Calculated properties

* Ga$_{3}$Al$_{2}$Bi$_{3}$Sb$_{2}$ [C2]: HSE06 energy of mixing from Ga3Al2Sb5 and Ga3Al2Bi5 in the C2 structure 7.011 meV/atom